Computed values

When the second intermediate along the reaction coordinate for Zr–O cleavage by HF₂⁻ in water (ZrO₂ modeled as a Zr(OH)₃-OZr(OH)₃ cluster) (3 further explicit waters, etchant at 1 mol/L, a path on which the metal first binds the new group; at this point: with the bond whole and a new group other than water on the metal) is calculated with ωB97M-V/SMD//B3LYP-D4, the Zr-O Wiberg bond order (bond to the leaving group) is 0.40.